Calculated properties

Compound; Theory; Remark; Defect formation energy (DFE) at q = 0, W-rich, with Y relative to hcp Y and H relative to H₂ gas [eV]; Defect formation energy (DFE) at q = 0, S-rich, with Y relative to hcp Y and H relative to H₂ gas [eV]
Y_W–H_ad complex in free-standing monolayer 2H-WS₂; HSE; "the same atoms are lower as another defect; a lower bound, as the guest's own compounds aren't counted; not checked against measurements"; 1.37; -1.38